First-principles data

1. Si (Fd-3m), under a constant hydrostatic pressure of 4 GPa, in shear on (111) along [11-2], other stresses relaxed, stress and strain counted from the hydrostatic state: r2SCAN length of the most stretched Si–Si bond at 17.5% shear strain 2.356 Å, length of the most stretched Si–Si bond at 21% shear strain 2.360 Å, length of the most stretched Si–Si bond at 24.5% shear strain 2.364 Å, length of the most stretched Si–Si bond at 28% shear strain 2.368 Å, length of the most stretched Si–Si bond at 31.5% shear strain 2.372 Å, length of the most stretched Si–Si bond at 35% shear strain 2.378 Å
2. CoSi2 (Fm-3m), fluorite-type structure, in compression along [100], other stresses relaxed: r2SCAN separation r(Si–Si) of the neighboring atoms pulled apart most under compression to 0% strain 2.656 Å, separation r(Si–Si) of the neighboring atoms pulled apart most under compression to 0.8% strain 2.665 Å, separation r(Si–Si) of the neighboring atoms pulled apart most under compression to 2% strain 2.677 Å, separation r(Si–Si) of the neighboring atoms pulled apart most under compression to 4% strain 2.697 Å, separation r(Si–Si) of the neighboring atoms pulled apart most under compression to 6% strain 2.718 Å, separation r(Si–Si) of the neighboring atoms pulled apart most under compression to 8% strain 2.738 Å